## tetragonal PbNiRhPrSb (No. 129)
DFT-PBEsol results
mass density: 10.27 g/cm3
average nearest-neighbor distance ⟨dNN⟩: 2.676 Å
unit cell dimension a: 4.353 Å
c: 10.77 Å
mean bond length between the Pb site and its 4 nearest neighbours: 2.649 Å

## trigonal NbHf4S8Te2 (No. 156)
rVV10 results
mass density: 6.153 g/cm3
average nearest-neighbor distance ⟨dNN⟩: 2.601 Å
unit cell dimension a: 3.672 Å
c: 30.47 Å
mean bond length between the Nb site and its 3 nearest neighbours: 2.521 Å